Relaxed structures from a DFT study of Al at the coincidence interface of Mo(110) with N-terminated WC-type TaN(0001)

They can include metastable forms and reference structures, such as a clean host or a free molecule. Learned potentials proposed many of the starting structures, and made any amorphous part.

A slab (AlMo89N56Ta42), relaxed in r2SCAN with the first 43 atoms held:
188
Lattice="0 7.7175 0 -13.6428 0 0 0 0 34.03" pbc="T T F"
Ta -7.311 0.34 13.397
Ta -13.247 1.516 13.412
Ta -2.503 2.002 13.376
Ta -5.38 2.527 13.371
Ta -8.296 3.112 13.43
Ta -0.578 4.255 13.393
Ta -3.467 4.739 13.373
Ta -6.343 5.292 13.394
Ta -12.262 6.477 13.447
Ta -1.54 6.986 13.381
Ta -4.421 7.488 13.366
Ta -10.272 0.92 13.471
Ta -11.268 3.704 13.487
Ta -9.288 5.874 13.455
N -6.949 1.996 14.668
N -7.91 4.771 14.691
N -5.987 6.945 14.685
N -8.869 7.511 14.684
N -12.034 0.483 14.808
N -1.248 0.929 14.797
N -4.09 1.382 14.767
N -9.873 2.564 14.752
N -13.005 3.226 14.801
N -2.207 3.646 14.785
N -5.044 4.138 14.751
N -0.305 5.943 14.792
N -3.147 6.373 14.777
N -10.993 5.407 14.867
Mo -2.553 1.939 16.229
Mo -5.4 2.187 16.242
Mo -0.736 4.326 16.245
Mo -3.5 4.634 16.224
Mo -1.613 6.983 16.233
Mo -4.436 7.294 16.222
Mo -13.432 1.659 16.27
Mo -9.119 4.539 16.331
Mo -6.352 4.677 16.347
Mo -12.505 6.724 16.314
Mo -10.798 1.793 16.408
Mo -8.129 2.03 16.39
Mo -9.86 7.12 16.394
Mo -7.203 7.239 16.376
Mo -11.783 4.179 16.456
Al -6.702 3.713 5.425
N -6.995 2.168 6.392
N -5.2 4.22 6.376
N -7.897 4.725 6.406
N -1.15 0.917 6.518
N -4.106 1.514 6.511
N -2.17 3.706 6.506
N -0.171 5.901 6.539
N -3.13 6.429 6.485
N -6.045 7.029 6.506
N -8.921 7.562 6.524
N -11.879 0.37 6.557
N -9.921 2.587 6.568
N -12.859 3.129 6.552
N -10.856 5.32 6.557
Ta -7.341 0.436 7.548
Ta -2.454 2.023 7.535
Ta -3.504 4.76 7.539
Ta -1.522 6.961 7.534
Ta -4.405 7.536 7.513
Ta -10.266 0.888 7.586
Ta -13.191 1.457 7.571
Ta -5.338 2.544 7.611
Ta -8.394 3.117 7.64
Ta -11.256 3.671 7.591
Ta -0.545 4.215 7.556
Ta -6.365 5.444 7.622
Ta -9.25 5.885 7.58
Ta -12.202 6.399 7.578
N -1.174 0.911 9.121
N -4.094 1.456 9.124
N -7.041 2.011 9.106
N -2.146 3.664 9.114
N -5.068 4.226 9.09
N -8.024 4.787 9.124
N -0.197 5.867 9.137
N -3.121 6.415 9.104
N -6.07 6.984 9.142
N -11.903 0.361 9.161
N -9.969 2.57 9.178
N -12.872 3.117 9.156
N -10.944 5.324 9.171
N -9.005 7.524 9.155
Ta -7.364 0.355 10.516
Ta -13.203 1.469 10.535
Ta -2.478 2.009 10.498
Ta -5.407 2.558 10.499
Ta -8.335 3.117 10.541
Ta -0.533 4.223 10.519
Ta -3.452 4.762 10.488
Ta -6.384 5.314 10.513
Ta -9.316 5.874 10.549
Ta -1.505 6.973 10.501
Ta -4.429 7.515 10.492
Ta -10.287 0.914 10.563
Ta -11.259 3.675 10.571
Ta -12.232 6.431 10.552
N -4.1 1.441 11.931
N -7.023 2.004 11.948
N -2.164 3.663 11.945
N -5.072 4.199 11.937
N -3.131 6.406 11.932
N -6.045 6.958 11.938
N -11.914 0.384 12.006
N -1.19 0.917 11.956
N -9.959 2.572 12.014
N -12.885 3.144 11.994
N -8.003 4.767 11.972
N -10.94 5.335 12.025
N -0.217 5.892 11.974
N -8.982 7.523 11.986
Mo -0.846 0.585 18.5
Mo -6.304 0.711 18.495
Mo -3.575 0.687 18.474
Mo -1.766 3.198 18.495
Mo -7.239 3.282 18.494
Mo -4.483 3.279 18.48
Mo -13.589 5.703 18.544
Mo -8.165 5.827 18.525
Mo -2.664 5.804 18.478
Mo -5.399 5.854 18.477
Mo -11.802 0.55 18.596
Mo -9.061 0.66 18.605
Mo -12.706 3.112 18.62
Mo -9.973 3.194 18.625
Mo -10.877 5.728 18.612
Mo -5.415 1.98 20.741
Mo -2.687 1.953 20.735
Mo -3.6 4.539 20.729
Mo -4.499 7.119 20.733
Mo -1.785 7.085 20.745
Mo -13.616 1.922 20.777
Mo -10.867 1.916 20.818
Mo -8.127 1.939 20.788
Mo -11.796 4.485 20.81
Mo -9.034 4.498 20.796
Mo -6.316 4.545 20.76
Mo -0.88 4.509 20.762
Mo -12.7 7.062 20.787
Mo -9.952 7.061 20.802
Mo -7.215 7.099 20.769
Mo -11.791 0.64 23.009
Mo -3.603 0.645 22.956
Mo -0.879 0.644 22.986
Mo -9.043 0.654 23.004
Mo -6.32 0.653 22.981
Mo -12.7 3.214 23.009
Mo -9.964 3.221 23.01
Mo -7.219 3.24 23.01
Mo -4.506 3.216 22.974
Mo -1.797 3.219 22.983
Mo -13.617 5.789 23
Mo -10.867 5.79 23.018
Mo -8.137 5.805 23.014
Mo -5.425 5.784 22.982
Mo -2.693 5.792 22.965
Mo -13.61 1.936 25.245
Mo -8.146 1.921 25.18
Mo -5.435 1.948 25.216
Mo -2.69 1.952 25.2
Mo -11.786 4.501 25.249
Mo -3.622 4.536 25.222
Mo -0.876 4.512 25.234
Mo -9.964 7.059 25.229
Mo -7.198 7.064 25.232
Mo -4.494 7.089 25.157
Mo -1.795 7.103 25.241
Mo -10.863 1.907 25.264
Mo -9.026 4.476 25.253
Mo -6.315 4.506 25.267
Mo -12.7 7.075 25.251
Mo -3.681 0.71 27.343
Mo -9.954 3.149 27.327
Mo -1.809 3.233 27.342
Mo -4.406 3.288 27.317
Mo -8.245 5.704 27.335
Mo -2.715 5.855 27.312
Mo -11.783 0.613 27.365
Mo -8.974 0.563 27.357
Mo -0.888 0.677 27.356
Mo -12.67 3.234 27.362
Mo -10.859 5.772 27.354
Mo -0.001 5.777 27.357
Mo -6.751 1.783 27.522
Mo -5.879 7.181 27.526

A slab (AlMo88N56Ta42), relaxed in r2SCAN with the first 43 atoms held:
187
Lattice="0 7.7175 0 -13.6428 0 0 0 0 34.03" pbc="T T F"
Ta -7.311 0.34 13.397
Ta -13.247 1.516 13.412
Ta -2.503 2.002 13.376
Ta -5.38 2.527 13.371
Ta -8.296 3.112 13.43
Ta -0.578 4.255 13.393
Ta -3.467 4.739 13.373
Ta -6.343 5.292 13.394
Ta -12.262 6.477 13.447
Ta -1.54 6.986 13.381
Ta -4.421 7.488 13.366
Ta -10.272 0.92 13.471
Ta -11.268 3.704 13.487
Ta -9.288 5.874 13.455
N -6.949 1.996 14.668
N -7.91 4.771 14.691
N -5.987 6.945 14.685
N -8.869 7.511 14.684
N -12.034 0.483 14.808
N -1.248 0.929 14.797
N -4.09 1.382 14.767
N -9.873 2.564 14.752
N -13.005 3.226 14.801
N -2.207 3.646 14.785
N -5.044 4.138 14.751
N -0.305 5.943 14.792
N -3.147 6.373 14.777
N -10.993 5.407 14.867
Mo -2.553 1.939 16.229
Mo -5.4 2.187 16.242
Mo -0.736 4.326 16.245
Mo -3.5 4.634 16.224
Mo -1.613 6.983 16.233
Mo -4.436 7.294 16.222
Mo -13.432 1.659 16.27
Mo -9.119 4.539 16.331
Mo -6.352 4.677 16.347
Mo -12.505 6.724 16.314
Mo -10.798 1.793 16.408
Mo -8.129 2.03 16.39
Mo -9.86 7.12 16.394
Mo -7.203 7.239 16.376
Mo -11.783 4.179 16.456
N -1.132 0.949 6.517
N -4.057 1.506 6.498
N -6.985 2.056 6.526
N -12.827 3.148 6.547
N -2.106 3.708 6.507
N -5.033 4.263 6.503
N -7.959 4.809 6.542
N -0.159 5.907 6.531
N -3.081 6.466 6.5
N -6.009 7.018 6.512
N -11.855 0.388 6.557
N -9.906 2.596 6.564
N -10.88 5.349 6.565
N -8.933 7.561 6.554
Ta -2.458 2.037 7.529
Ta -5.388 2.59 7.528
Ta -3.433 4.795 7.524
Ta -6.366 5.344 7.542
Ta -1.483 6.996 7.541
Ta -4.41 7.551 7.522
Ta -7.344 0.38 7.556
Ta -10.271 0.921 7.597
Ta -13.181 1.476 7.572
Ta -8.321 3.133 7.576
Ta -11.241 3.676 7.599
Ta -0.51 4.236 7.557
Ta -9.297 5.885 7.591
Ta -12.211 6.433 7.587
N -1.173 0.915 9.124
N -4.109 1.458 9.104
N -7.05 2.01 9.132
N -2.151 3.668 9.113
N -5.091 4.213 9.109
N -8.026 4.768 9.149
N -0.197 5.879 9.139
N -3.129 6.421 9.106
N -6.071 6.968 9.118
N -11.9 0.367 9.166
N -9.968 2.568 9.173
N -12.867 3.125 9.156
N -10.934 5.325 9.175
N -8.999 7.526 9.162
Ta -7.361 0.352 10.521
Ta -13.203 1.473 10.536
Ta -2.483 2.011 10.494
Ta -5.409 2.554 10.493
Ta -8.336 3.112 10.542
Ta -0.534 4.226 10.519
Ta -3.458 4.762 10.489
Ta -6.385 5.311 10.509
Ta -1.508 6.977 10.504
Ta -4.433 7.515 10.487
Ta -10.284 0.916 10.566
Ta -11.256 3.676 10.572
Ta -9.31 5.872 10.558
Ta -12.229 6.434 10.555
N -4.101 1.441 11.929
N -2.164 3.663 11.943
N -5.073 4.197 11.937
N -3.132 6.407 11.933
N -6.044 6.954 11.938
N -11.914 0.385 12.007
N -1.191 0.92 11.956
N -7.022 2.002 11.95
N -9.959 2.572 12.015
N -12.885 3.145 11.994
N -8.001 4.765 11.974
N -10.94 5.336 12.027
N -0.217 5.894 11.973
N -8.982 7.523 11.99
Mo -0.846 0.586 18.502
Mo -6.306 0.713 18.495
Mo -3.573 0.687 18.476
Mo -1.766 3.2 18.497
Mo -7.238 3.283 18.49
Mo -4.482 3.282 18.479
Mo -13.589 5.703 18.545
Mo -8.165 5.827 18.527
Mo -2.667 5.807 18.476
Mo -5.399 5.855 18.476
Mo -11.803 0.551 18.596
Mo -9.06 0.662 18.605
Mo -12.704 3.114 18.619
Mo -9.973 3.196 18.626
Mo -10.878 5.729 18.608
Mo -5.413 1.984 20.741
Mo -2.69 1.957 20.732
Mo -3.6 4.542 20.73
Mo -4.499 7.123 20.733
Mo -13.617 1.927 20.778
Mo -10.87 1.919 20.82
Mo -8.129 1.941 20.79
Mo -11.795 4.489 20.816
Mo -9.029 4.504 20.789
Mo -6.316 4.546 20.759
Mo -0.886 4.511 20.755
Mo -12.699 7.064 20.791
Mo -9.951 7.063 20.8
Mo -7.212 7.102 20.766
Mo -1.782 7.088 20.75
Mo -11.792 0.647 22.991
Mo -9.044 0.654 22.997
Mo -6.32 0.652 22.979
Mo -3.604 0.655 22.96
Mo -0.882 0.656 22.982
Mo -12.705 3.227 23.005
Mo -9.961 3.217 23.01
Mo -7.216 3.237 23.008
Mo -4.508 3.219 22.975
Mo -1.791 3.23 22.992
Mo -13.616 5.8 23.007
Mo -10.862 5.789 23.016
Mo -8.145 5.801 23.014
Mo -5.422 5.787 22.977
Mo -2.694 5.8 22.964
Mo -10.863 1.93 25.23
Mo -8.144 1.918 25.182
Mo -5.443 1.941 25.234
Mo -2.691 1.971 25.197
Mo -11.779 4.508 25.247
Mo -9.025 4.465 25.245
Mo -3.62 4.547 25.218
Mo -0.871 4.537 25.237
Mo -12.705 7.077 25.216
Mo -9.994 7.081 25.246
Mo -7.213 7.052 25.206
Mo -4.496 7.094 25.156
Mo -1.796 7.124 25.241
Mo -13.582 1.935 25.261
Mo -6.315 4.504 25.262
Mo -8.916 0.553 27.332
Mo -0.926 0.714 27.348
Mo -10.029 3.086 27.347
Mo -4.377 3.291 27.32
Mo -1.799 3.289 27.342
Mo -10.778 5.725 27.341
Mo -8.227 5.67 27.305
Mo -2.702 5.89 27.305
Mo -3.665 0.739 27.361
Mo -12.712 3.27 27.353
Mo -13.586 5.865 27.352
Al -11.759 0.637 27.538
Mo -6.761 1.848 27.544
Mo -5.893 7.254 27.5
